{"formula": "Ni4Sr12O19", "sg": "Pmmm, orthorhombic", "xc": "DFT-r2SCAN", "energy of formation [eV/atom]": -2.41}
{"formula": "MgCu2Ag", "sg": "Fm-3m", "xc": "DFT-r2SCAN", "energy of formation [eV/atom]": 0.01}